According to r2SCAN, La2Pt2Sn in Immm has a formation energy of -1.17 eV per atom.
At the r2SCAN level, rock-salt VC shows a shear modulus of 229 GPa and a Young's modulus of 555 GPa. As measured, it has a shear modulus of 157 GPa (298 K) and a Young's modulus of 430 GPa (cubic).
At the r2SCAN+rVV10 level, BaSrI4 in P2/m shows a magnetic moment of 0.00 μB per atom.
At the r2SCAN level, TlPbBrCl2 in Cmcm shows an electronic permittivity by r2SCAN of 4.55.
According to r2SCAN, Hf3Ti in R3m has a volume of 21.3 Å³ per atom.
According to PBE, CsRhSn2S6 in C2/m has a magnetic moment of 0.00 μB per atom.
According to r2SCAN+rVV10, RbNaAu2Te2 in Pmma has a density of 6.69 g/cm³ and a cohesive energy of 3.05 eV/atom.
According to G₀W₀@r2SCAN (with r2SCAN's spin-orbit coupling added), Co2IBr5 in Fdd2 has a computed least direct gap by G0W0 with spin-orbit coupling of 1.82 eV and a computed excess of the least direct gap over the band gap by G0W0 with spin-orbit coupling of 0.11 eV.